Simulation summary

- CsNaHgSe2 (Cmme): r2SCAN+rVV10 V_zz at the Cs nucleus -1.51 ×10²¹ V/m², asymmetry parameter of the electric field gradient at Cs 0.15, Cs NQCC (absolute value) 0.125 MHz, highest NQR transition frequency for Cs 0.027 MHz, V_zz at the Na nucleus -0.37 ×10²¹ V/m², asymmetry parameter of the electric field gradient at Na 0.73
- AgNbWO6 (P-31c): DFT (r2SCAN) volume 13 Å3/atom
- SbAs2P (P4mm, #99): DFT (r2SCAN) maximum ρλ over the transport axes 267 ×10⁻¹⁶ Ω m²
- Sn3Pd2RhY3 (P-62m, #189): DFT (r2SCAN) Rh–Sn nearest-neighbor distance 2.75 Å, Pd–Sn nearest-neighbor distance 2.87 Å, Y–Pd nearest-neighbor distance 3.01 Å
- Pa2CaS6 (P-31m, #162): r2SCAN+rVV10 average volume of calcium atoms by Bader partitioning 14.6 Å³, average volume of protactinium atoms by Bader partitioning 18.7 Å³, average volume of sulfur atoms by Bader partitioning 31.7 Å³
- V4O13As2 (P1, #1): DFT (r2SCAN) [1−10]-direction electron mass 0.92 mₑ
- Mo3WTe2Se2S4 (P3m1, #156): hybrid DFT (HSE06) calculated band gap with SOC 0.00 eV
- In2Zn5Ba3O11 (F-43m, #216): DFT (r2SCAN) electron density-of-states effective mass 0.28 mₑ, 300 K effective density of conduction-band states N_C 3.8e+18 cm⁻³, energy separation to the next conduction band 2.12 eV, hole effective mass 4.3 mₑ, DOS effective mass m*_DOS (holes) 12 mₑ, effective valence band density of states (300 K) 1.1e+21 cm⁻³